First-principles data

Q: What does MACE-MPA-0 (machine-learned potential) give for C4Hf3Nb (No. 65)?
A: The shear modulus (Hill average) is 201.1 GPa, the Young's modulus (Hill average) is 491.8 GPa, the Poisson's ratio (Hill average) is 0.223, the longitudinal speed of sound in a polycrystal is 7.008 km/s, the transverse speed of sound in a polycrystal is 4.186 km/s and the elastic Debye temperature is 598.6 K.

Task: estimate the LDA result for Al2RhS6Sc (No. 148).
Answer: electron effective mass 1.15 m_e